At the r2SCAN+rVV10 level, a free-standing HfO<sub>2</sub> slab (parent phase: tetragonal P42/nmc, orientation: (001), cation layers: 6) (atomic oxygen chemisorbed as peroxide, 2 per side in each 25 Å² surface cell, axes of the 3.6 × 3.6 × 5.2 Å cell) (remark: not checked against measurements; the bare film is only metastable; it may have no barrier to the lower form; only metastable) shows an energy change on O<sub>2</sub> uptake by the bare film to form peroxide, per oxygen atom added (negative if favored) of 0.283 eV and a Δ(E<sub>vac</sub> − E<sub>VBM</sub>) relative to the bare film (bulk VBM, mean of the two faces) of 0.33 eV.

According to r2SCAN+rVV10, a vacuum-separated ZrO<sub>2</sub> (101) slab containing 8 cation planes and constructed from the non-centrosymmetric orthorhombic structure (space group Pca2_1) (polar along c, added OH⁻/H⁺ ion pairs at 1 per 37 Å² cell, anion on the positive face and cation on the negative) (remark: not checked against measurements; the bare film is only metastable) has a H<sub>2</sub>O adsorption energy per pair of charges placed on the faces, relative to the clean slab (negative if exothermic) of -3.451 eV.

According to r2SCAN on r2SCAN+rVV10 geometries, a free-standing (010) film of 6 cation layers cut from polar orthorhombic (Pca21) Hf0.5Zr0.5O2 (polar axis c, Hf and Zr in alternate planes, with 4 H2O taken up on each face per 27 Å² cell) (remark: the same calculation in r2SCAN+rVV10 missed its lab check; the bare film is only metastable) has a binding energy per adsorbed H<sub>2</sub>O relative to the pristine film (negative for favorable binding) of -1.200 eV.